Computed values

TaNiGe (Pnma), (001) surface, 14.2 Å film by optB86b-vdW → DOS within ~0.2 eV of E_F 0.764 states/eV per atom
Nb4W3Mo4, (110) surface slab, about 9 Å thick, orientation given in the ordered crystal's axes, with cobalt in place of the outermost tungsten by HSEsol → DOS within ~0.2 eV of E_F 0.571 states/eV per atom, spin polarization near E_F -0.21 %, maximum site-projected spin moment 1.949 μB
Sr3Rh4Zn2, (001) film, about 8 Å thick (on the ordered crystal's own axes), with Pt for the outermost Rh by r²SCAN (remark: doubtful) → DOS within ~0.2 eV of E_F 0.671 states/eV per atom
MgGa5 (C2/m, #12), (110)-oriented surface, 14.7 Å thick film by HSE06 → DOS within ~0.2 eV of E_F 0.312 states/eV per atom
MgCu2Zn4 (R-3m, #166), (0001)-oriented surface, 18.5 Å thick film by r²SCAN+D3(BJ)-ATM → DOS within ~0.2 eV of E_F 0.256 states/eV per atom
TaFe (Pm-3m, #221), (110)-oriented surface, 4.3 Å thick film by r²SCAN → DOS within ~0.2 eV of E_F 0.911 states/eV per atom, spin polarization near E_F -22.36 %, maximum site-projected spin moment 1.225 μB
Y4ZnC2Bi (P-6m2, #187) by r²SCAN+SOC → DOS within ~0.2 eV of E_F 0.734 states/eV per atom
LaPd4Sn2 (P42/mnm, #136), (001)-oriented surface, 6.3 Å thick film by HSE06 → DOS within ~0.2 eV of E_F 0.630 states/eV per atom
Ti2IrGe2 (C2/m, #12), (001)-oriented surface, 8.4 Å thick film by PBEsol → DOS within ~0.2 eV of E_F 0.639 states/eV per atom
palladium silicide (Fm-3m, #225), (111)-oriented surface, 13.1 Å thick film by LDA → DOS within ~0.2 eV of E_F 0.433 states/eV per atom
CrRu5 (Cm) by PBEsol → DOS within ~0.2 eV of E_F 0.910 states/eV per atom, G_H 199.0 GPa, E_VRH 498.3 GPa, Hill-averaged Poisson ratio 0.252, aggregate compressional wave velocity V_P 7.118 km s⁻¹, S-wave velocity of the polycrystalline material 4.099 km s⁻¹
Ti6CuGa2 (P-62m, #189), (10-10)-oriented surface, 12.6 Å thick film by vdW-DF3-opt2 → DOS within ~0.2 eV of E_F 1.389 states/eV per atom
Ca5Ag4Zn (P4/mmm, #123), (110)-oriented surface, 5.2 Å thick film by HSE06 (remark: doubtful) → DOS within ~0.2 eV of E_F 0.672 states/eV per atom
Ba2Zn, (110) film, about 12 Å thick, with Hf for the outermost Ba by LDA → DOS within ~0.2 eV of E_F 1.180 states/eV per atom
TiPd4 (I4/m, #87), (001)-oriented surface, 7.7 Å thick film by r²SCAN → DOS within ~0.2 eV of E_F 0.698 states/eV per atom
manganese monoboride (Cmcm, #63), (100)-oriented surface, 7.3 Å thick film by PBEsol → DOS within ~0.2 eV of E_F 0.708 states/eV per atom, spin polarization near E_F 4.58 %, maximum site-projected spin moment 2.476 μB
ZrTiPd (P4/nmm, #129), (001)-oriented surface, 10.5 Å thick film by r²SCAN → DOS within ~0.2 eV of E_F 1.834 states/eV per atom
YZr2Ga, (110) surface slab, about 8 Å thick, orientation given in the ordered crystal's axes, with hafnium in place of the outermost zirconium by r²SCAN → DOS within ~0.2 eV of E_F 1.011 states/eV per atom
Mg3RhCu2In3 (P-62m, #189), (10-10)-oriented surface, 6.6 Å thick film by BLYP → DOS within ~0.2 eV of E_F 0.424 states/eV per atom
molybdenum(III) oxide (R-3c, #167), (10-11)-oriented surface, 9.7 Å thick film by PBEsol → DOS within ~0.2 eV of E_F 0.358 states/eV per atom
IrZn2Ge (P63/mmc, #194), (0001)-oriented surface, 16.4 Å thick film by WC → DOS within ~0.2 eV of E_F 0.206 states/eV per atom
Ti2NbMoC4 (R-3m, #166), (11-20)-oriented surface, 7.7 Å thick film by HSE06 → DOS within ~0.2 eV of E_F 0.304 states/eV per atom
Mg4AlSn (P4/mmm) by vdW-DF-C09 → DOS within ~0.2 eV of E_F 0.347 states/eV per atom
HfAg4Zn5 (P4/mmm), (110) surface, 4.3 Å film by r²SCAN (remark: doubtful) → DOS within ~0.2 eV of E_F 0.402 states/eV per atom
HfCo2P2 (P-3m1, #164), (11-20)-oriented surface, 12.7 Å thick film by r²SCAN → DOS within ~0.2 eV of E_F 0.789 states/eV per atom
Zr2NbIn, (110) surface slab, roughly 12 Å in thickness, outermost In sites occupied by Sn by PBEsol → DOS within ~0.2 eV of E_F 1.213 states/eV per atom
Ca3Au4Ge2 (C2/m, #12), (110)-oriented surface, 8.2 Å thick film by HSE06 → DOS within ~0.2 eV of E_F 0.272 states/eV per atom
SrFeO2Cl (C2/m, #12) by PBEsol (remark: not the ground state) → DOS within ~0.2 eV of E_F 0.419 states/eV per atom, spin polarization near E_F -60.08 %, G_H 23.53 GPa, E_VRH 62.58 GPa, maximum site-projected spin moment 3.124 μB, Hill-averaged Poisson ratio 0.330
MgV2Ir3 (P4/mmm, #123), (110)-oriented surface, 9.9 Å thick film by HSE06 → DOS within ~0.2 eV of E_F 0.596 states/eV per atom
Hf5N4 (I4/m, #87), (101)-oriented surface, 11.5 Å thick film by LDA → DOS within ~0.2 eV of E_F 0.474 states/eV per atom
TiFeIrGa (F-43m, #216) by PBEsol → DOS within ~0.2 eV of E_F 0.164 states/eV per atom, Fermi-surface average of v_F 2.062 10⁵ m/s, G_H 116.3 GPa, E_VRH 299.9 GPa, stiffness matrix element C11 371.8 GPa, stiffness matrix element C12 169.6 GPa
CoPd2Ni (R3m, #160) by LDA → DOS within ~0.2 eV of E_F 1.359 states/eV per atom, spin polarization near E_F -72.88 %, maximum site-projected spin moment 1.871 μB